monoclinic CsFeH<sub>7</sub>Mg in C2, no. 5; r2SCAN meta-GGA; mass loss as H<sub>2</sub> in the first decomposition step: 0.46 %
MgBe2H6 in P21; r²SCANh; mass loss as H<sub>2</sub> in the first decomposition step: 8.33 %